orthorhombic Zr2SiGeO8 (space group Pmmm, No. 47) / DFT-PBE (remark: doubtful: it includes the strain energy of another functional's geometry) / E_f: -2.5 eV per atom
Cd2HgTe3 (space group Pm) / rSCAN (remark: doubtful: it includes the strain energy of another functional's geometry) / E_f: -0.4 eV per atom
BiSb3Te6 (space group Cm), sheet, 2 layers / PET-MAD-S 1.6+D3(BJ) (machine-learned potential) / energy of cleavage: 0.3 J m⁻²
trigonal ordered GaSe0.5S0.5 (space group P-3m1, No. 164), neutral S self-interstitial, 32-atom supercell, elemental reference states / SevenNet-l3i5 (machine-learned potential) (remark: doubtful: it includes the strain energy of another functional's geometry) / defect formation energy: 0.9 eV
trigonal HfTe2 (space group P-3m1, No. 164), neutral interstitial O, 27-atom supercell, Hf-rich conditions / PBE+D3(BJ) (remark: doubtful) / defect formation energy: -2.3 eV
trigonal Ga2NP (space group P3m1, No. 156), (11-20) surface, 3.5 Å thick / DFT-PBEsol / IP: 5.5 eV
VTaO4 (space group Cmmm) / DFT-PBEsol / magnetization M: 0.3 μB/atom
rhombohedral Ti4C3N (space group R-3m, No. 166), neutral Ti vacancy defect (next to 6 C), 32-atom supercell, elemental reference states / revPBE (remark: doubtful: it includes the strain energy of another functional's geometry) / defect formation energy: 8.3 eV
trigonal SnGe2Se2Te (space group P3m1, No. 156), Ga replacing Sn, on 1 of 4 sublattice sites / DFT-PBE / substitution energy: 0.1 eV
trigonal HfTi2N3 (space group P-3m1, No. 164) / DFT-PBEsol / cell parameter a: 3.061 Å / cell length c: 7.412 Å
cubic LaFe4P12 (space group Im-3, No. 204), neutral P vacancy defect, 34-atom supercell, elemental reference states / DFT-PBEsol / defect formation energy: 3.4 eV
monoclinic ordered WSe1.25Te0.75 (space group Pm, No. 6), Fe replacing W (site 2 of 4), on 1 of 8 sublattice sites / rVV10 / total spin moment ms of the cell: 2 μ_B / maximum local spin moment: 2.028 μ_B
tetragonal LaCuCoGe2 (space group I-4m2, No. 119) / DFT-PBEsol / DOS within ~0.2 eV of EF: 0.737 states/eV per atom / spin polarization P close to the Fermi level: -36.99 % / maximum local spin moment: 0.815 μ_B
tetragonal Ge2SiN4 (space group I-42d, No. 122), neutral Si vacancy defect, 28-atom supercell, elemental reference states / rSCAN (remark: doubtful: it includes the strain energy of another functional's geometry) / defect formation energy: 10.6 eV
In2BP2As (space group I-4m2), neutral As-on-B antisite, 30-atom cell / DFT-r2SCAN (remark: doubtful) / DOS within ~0.4 eV of EF: 0.221 states/eV per atom
orthorhombic K2BaSi4 (space group Ima2, No. 46), neutral Ba vacancy defect (16-fold site), 28-atom supercell, elemental reference states / PET-OMat-S (machine-learned potential) / defect formation energy: 2.1 eV
monoclinic HfTaSe4 (space group P2/m, No. 10), sheet, 1-layer / DFT (LDA) / WF: 5.0 eV
trigonal Nb2WCN2 (space group P3m1, No. 156), neutral Nb vacancy defect (next to 6 N), 24 atoms/cell / DFT-PBE / DOS within ~0.4 eV of EF: 0.320 states/eV per atom
tetragonal Rb3KH2F2 (space group I4/mmm, No. 139), neutral H vacancy defect, 32 atoms/cell / DFT-r2SCAN / mean outward relaxation of the nearest neighbours around the defect: 0.059 Å / max. displacement of host atoms: 0.101 Å
stannite CuZn2GaS4, neutral S vacancy defect, 32-atom supercell, elemental reference states / PET-OMAD-S (machine-learned potential) / defect formation energy: 3.1 eV
alpha′-CoFe, (110) surface, 7.9 Å thick / DFT-PBEsol / ⟨dNN⟩: 2.379 Å / height difference between the highest and lowest nuclei in the film: 5.989 Å / min. internuclear distance: 2.332 Å
trigonal GaAl2AsSb2 (space group P3m1, No. 156), (11-20) surface, 6.4 Å thick / HSE06@PBE / calculated min. direct gap: 0.868 eV
tetragonal Si4C3Ge (space group P-4m2, No. 115), neutral Si antisite on the Ge site, 32 atoms/cell / DFT-PBEsol / DOS within ~0.4 eV of EF: 0.175 states/eV per atom
VOCl (space group Pmmn) / vdW-DF-C09 / DOS within ~0.4 eV of EF: 0.747 states/eV per atom / spin polarization P close to the Fermi level: 99.90 % / maximum local spin moment: 1.908 μ_B; vs experiment: ordered moment 1.48 μB (orthorhombic, for V, 4 K)